DFT results

We ran r2SCAN ΔSCF on r2SCAN+rVV10 geometries on a surface Al atom (bonded to 5 O, and to N of the adsorbate; 2.0 Å below the adsorbate-free surface's top heavy atom) beside intact adsorbed N2H4 on amorphous Al2O3 with 7.2 OH per nm² (coverage 0.90 per nm²) (remark: one small patch, and a learned potential made the glass; the surface is metastable, as it has a lower form; its calibration, in a metal, may not carry over) and found that its core-level Al 2p3/2 binding energy (from the vacuum level of the adsorbate-free surface, calibrated to one measured line) is 79.85 eV.
When a surface Al atom (bonded to 6 Ru and 3 Al, and to F of the adsorbate; level with the adsorbate-free surface's top heavy atom) beside reacted SiF4 (split into F3Si (on Ru) and F (on Al and Ru)) on bare (110) face of RuAl (surface coverage 1.00 nm⁻²) is calculated with PBEsol ΔSCF on r2SCAN+rVV10 geometries (remark: its lab check passed, but had no case like this; its calibration, in a metal, may not carry over; other products may be lower), the core-level Al 2p3/2 binding energy (from the Fermi level, calibrated to one measured line) is 72.41 eV.
We ran r2SCAN ΔSCF on r2SCAN+rVV10 geometries on a surface Al atom (bonded to 6 Ni and 2 Al, and to O of the adsorbate; 0.2 Å above the adsorbate-free surface's top heavy atom) beside intact adsorbed Si(OEt)4 on bare (110) face of NiAl (surface coverage 1.08 nm⁻²) (remark: its lab check passed, but had no case like this; partly dissociated, with a bond stretched by over 18%; its calibration, in a metal, may not carry over) and found that its core-level Al 2p3/2 binding energy (from the Fermi level, calibrated to one measured line) is 72.88 eV.